First-principles data

Dy2Pt3Si5 [Ibam], (101) surface
functional: r²SCAN
remark: on (101), next to Dy and Pt
energy of dissociatively adsorbed CH4 with adjacent fragments, using the r²SCAN functional: 0.44 eV

YbCuAl2 intermetallic [No. 166], (0001) slab
functional: r²SCAN
remark: on the YbCu2 side of (0001), next to Cu and Yb
energy of dissociatively adsorbed CH4 with adjacent fragments, using the r²SCAN functional: -0.12 eV

Y5Ge4 [Cmce], (100) surface
functional: r²SCAN
remark: on (100), C next to Y, H to Ge
energy of dissociatively adsorbed CH4 with adjacent fragments, using the r²SCAN functional: -0.41 eV

K2CoO2 (potassium cobalt oxide) [No. 14], (10-1) slab
functional: r²SCAN
remark: on (10−1), C next to Co, H to O
energy of dissociatively adsorbed CH4 with adjacent fragments, using the r²SCAN functional: 0.56 eV

InGa7As8 (indium gallium arsenide) [No. 216], (110) slab
functional: r²SCAN
remark: on the GaAs side of (110), C next to Ga, H to As
energy of dissociatively adsorbed CH4 with adjacent fragments, using the r²SCAN functional: 0.80 eV

Sc3Ge2 [P4/mbm], (100) surface
functional: r²SCAN
remark: on (100), nearest to Sc
energy of dissociatively adsorbed CH4 with adjacent fragments, using the r²SCAN functional: -1.42 eV

TiMnGa2 intermetallic [No. 123], (111) slab
functional: r²SCAN
remark: on (111), C next to Ga and Ti, H to Ga, Mn and Ti
energy of dissociatively adsorbed CH4 with adjacent fragments, using the r²SCAN functional: 0.59 eV

CaMo6S8 [R-3], (11-20) surface
functional: r²SCAN
remark: on (11−20), C next to Mo, H to S
energy of dissociatively adsorbed CH4 with adjacent fragments, using the r²SCAN functional: 1.15 eV

YMn7O12 (yttrium manganese oxide) [No. 204], (110) slab
functional: r²SCAN
remark: on the first side of (110), C next to Mn, H to O
energy of dissociatively adsorbed CH4 with adjacent fragments, using the r²SCAN functional: 0.15 eV

MnAl2Si (manganese aluminum silicide) [No. 194], (10-10) slab
functional: r²SCAN
remark: on (10−10), C next to Al, H to Mn
energy of dissociatively adsorbed CH4 with adjacent fragments, using the r²SCAN functional: 0.58 eV

beta-Sr2SiO4 [P21/c], (010) surface
functional: r²SCAN
remark: on (010), C next to Sr, H to O
energy of dissociatively adsorbed CH4 with adjacent fragments, using the r²SCAN functional: 0.94 eV

Na5GaGe2 (sodium gallium germanide) [No. 11], (001) slab
functional: r²SCAN
remark: on (001), C next to Na, H to Ge
energy of dissociatively adsorbed CH4 with adjacent fragments, using the r²SCAN functional: 1.38 eV

Sc12Ni5Al intermetallic [No. 71], (110) slab
functional: r²SCAN
remark: on (110), C next to Sc, H to Al and Sc
energy of dissociatively adsorbed CH4 with adjacent fragments, using the r²SCAN functional: -0.99 eV